HSEsol predicts that Ru3Ag2Cu2 (P-1) has a density of states within about 0.4 eV of the Fermi level of 0.660 states/eV per atom. HSEsol gives Rh4NiSi2 (R-3m) a density of states within about 0.4 eV of the Fermi level of 0.504 states/eV per atom. r2SCAN+SOC gives a neutral v_Au center in ZrAuGa₂ (P4/mmm, no. 123) (32-atom host supercell) a density of states within about 0.4 eV of the Fermi level of 0.394 states/eV per atom. HSE predicts that HfZr₃V₄C₆N₂ (Pm, no. 6) (remark: doubtful: the cells may differ in a second way, such as a distortion that only some of them made, so their differences needn't come from the stated change) has a density of states within about 0.4 eV of the Fermi level of 0.277 states/eV per atom and an energy of mixing from Hf2V2C3N and Zr2V2C3N in the R-3m structure of 0.766 meV/atom. r2SCAN+SOC predicts that Ge substituting for In (4-fold site) in MgLa2Zn4In3 (C222) (1 in 9) has a density of states within about 0.4 eV of the Fermi level of 0.343 states/eV per atom. r²SCAN predicts that a P_S center (site 1 of 3) in PtTa₂S₆ (C2/m, no. 12) (on 1 of 18 sublattice sites) has a density of states within about 0.4 eV of the Fermi level of 0.146 states/eV per atom. HSE06+D3(BJ) predicts that Ni2CuTe2S4 (Cm) has a density of states within about 0.4 eV of the Fermi level of 0.383 states/eV per atom. GGA-PBEsol predicts that La₃YNi₁₄ (R3m, no. 160) has a density of states within about 0.4 eV of the Fermi level of 0.992 states/eV per atom, a spin polarisation near the Fermi level of -15.12 %, a largest spin moment on one atom of 0.276 μB and an energy of mixing from Y2Ni7 and La2Ni7 in the R-3m structure of 6.050 meV/atom. AM05 gives Pt₂ZnSi₂ (C2/m, no. 12) a density of states within about 0.4 eV of the Fermi level of 0.271 states/eV per atom. MS-B86bl gives a Hg_In center (site 3 of 3) in Au₄In₅Sn₃ (I-42m, no. 121) (x_Hg = 10%) a density of states within about 0.4 eV of the Fermi level of 0.326 states/eV per atom. r2SCAN+SOC gives Sr₂Pd₄AuGa₃ (P-4m2, no. 115) a density of states within about 0.4 eV of the Fermi level of 0.434 states/eV per atom. r²SCAN gives a neutral v_La center (next to 2 Po and 4 Te) in La₄PoTe₃ (Pm-3m, no. 221) (32-atom host supercell) a density of states within about 0.4 eV of the Fermi level of 0.649 states/eV per atom. r²SCAN predicts that Rh₂CuSi (P4/mmm, no. 123) has a density of states within about 0.4 eV of the Fermi level of 0.441 states/eV per atom. GGA-PBEsol predicts that a neutral v_In center (site 8 of 8) in In₈N₇As (Pm, no. 6) (32-atom host supercell) has a density of states within about 0.4 eV of the Fermi level of 0.103 states/eV per atom. HSE predicts that a neutral v_Pd center in PdTe₂ (Pnma, no. 62) (24-atom host supercell) has a density of states within about 0.4 eV of the Fermi level of 0.377 states/eV per atom. SG4 predicts that D019 WIr₃ (P6₃/mmc, no. 194) has a density of states within about 0.4 eV of the Fermi level of 0.557 states/eV per atom. HSE gives a Pt_Pd center in PdNi₄AlP (P4/mmm, no. 123) (on 1 of 4 sublattice sites) a density of states within about 0.4 eV of the Fermi level of 0.141 states/eV per atom. r2SCAN+D3(BJ) predicts that Sr₃Pd₆Bi₂Sb (P-3m1, no. 164) has a density of states within about 0.4 eV of the Fermi level of 0.319 states/eV per atom. AM05 predicts that AuSnSb (P3m1, no. 156) has a density of states within about 0.4 eV of the Fermi level of 0.478 states/eV per atom. r²SCAN gives a Pd_Ag center (next to 10 Ag and 2 Pt) in PtAg₈ (I4/mmm, no. 139) (on 1 of 24 sublattice sites) a density of states within about 0.4 eV of the Fermi level of 0.259 states/eV per atom. rev-vdW-DF2 gives WInOBr₄ (P-1, no. 2) (remark: doubtful: it relaxed to a cell whose proportions differ from the given one's by over 8%) a density of states within about 0.4 eV of the Fermi level of 0.560 states/eV per atom. r2SCAN-L gives LaIrSbO₆ (P312, no. 149) a density of states within about 0.4 eV of the Fermi level of 0.452 states/eV per atom, a spin polarisation near the Fermi level of -55.78 % and a largest spin moment on one atom of 0.595 μB. r²SCAN gives a Si_Al center (next to 1 Ag, 6 Al and 5 Cu) in Ag₃Cu₂Al₅ (Cm, no. 8) (on 1 of 15 sublattice sites) a density of states within about 0.4 eV of the Fermi level of 0.248 states/eV per atom. r2SCAN+SOC predicts that a C_N center (next to 4 Ga) in Ga₃AlN₂P₂ (R3m, no. 160) (x_C = 25%) has a density of states within about 0.4 eV of the Fermi level of 0.144 states/eV per atom.